First-principles data

Task: estimate the r2SCAN result for Mg3N2 (P63/mmc).
Answer: volumetric mass density 2.68 g cm⁻³ and atomisation energy per atom 3.80 eV/atom
As measured, Mg3N2 (Ia-3) has a density of 2.71 g/cm³ (specific gravity) and a cohesive energy of 439.58 kcal/mol, or 3.8124 eV per atom (0 K).

Q: What does r2SCAN give for CuAuGa2Al2 (R-3m)?
A: The volumetric mass density is 7.41 g cm⁻³, the energy relative to competing phases is 42 meV atom⁻¹, the atomisation energy per atom is 3.61 eV/atom and the DOS at the Fermi level is 0.28 per eV per atom.

Task: estimate the r2SCAN+rVV10 result for HfInBiSe (P4/nmm).
Answer: volumetric mass density 8.92 g cm⁻³, energy relative to competing phases 206 meV atom⁻¹, atomisation energy per atom 4.15 eV/atom and DOS at the Fermi level 0.50 per eV per atom

Q: What does r2SCAN+U+rVV10 give for ZnFeOCl3 (P21/c)?
A: The volumetric mass density is 3.01 g cm⁻³ and the energy relative to competing phases is 78 meV atom⁻¹.

Q: What does r2SCAN+rVV10 give for CsIBr2 (Pnma)?
A: The volumetric mass density is 4.41 g cm⁻³, the energy relative to competing phases is -51 meV atom⁻¹ and the atomisation energy per atom is 2.44 eV/atom.
In experiments on it, the density is 4.25 g/cm³ (298 K).

Q: What does r2SCAN+U give for Tm4FeVO10 (P1)?
A: The volumetric mass density is 8.11 g cm⁻³ and the energy relative to competing phases is 60 meV atom⁻¹.

Q: What does r2SCAN give for FeNi2Si3 (Pnma)?
A: The volumetric mass density is 6.02 g cm⁻³, the energy relative to competing phases is 39 meV atom⁻¹, the atomisation energy per atom is 5.04 eV/atom and the DOS at the Fermi level is 0.26 per eV per atom.

Q: What does r2SCAN give for TiWSn2 (P4/n)?
A: The volumetric mass density is 9.04 g cm⁻³, the energy relative to competing phases is 162 meV atom⁻¹, the atomisation energy per atom is 4.82 eV/atom and the DOS at the Fermi level is 0.47 per eV per atom.

Task: estimate the r2SCAN result for MgHfAl (Pmmn).
Answer: volumetric mass density 6.35 g cm⁻³, energy relative to competing phases 35 meV atom⁻¹, atomisation energy per atom 4.17 eV/atom and DOS at the Fermi level 0.49 per eV per atom

Task: estimate the r2SCAN result for Mg2Sc2Te5 (P-1).
Answer: volumetric mass density 4.95 g cm⁻³, energy relative to competing phases 44 meV atom⁻¹ and atomisation energy per atom 3.77 eV/atom

Q: What does r2SCAN+U+rVV10 give for FeTaO4 (P2/c)?
A: The volumetric mass density is 7.67 g cm⁻³ and the energy relative to competing phases is -22 meV atom⁻¹.

Task: estimate the r2SCAN+rVV10 result for PdHf2O6 (Pca21).
Answer: volumetric mass density 9.26 g cm⁻³, energy relative to competing phases 34 meV atom⁻¹ and atomisation energy per atom 6.59 eV/atom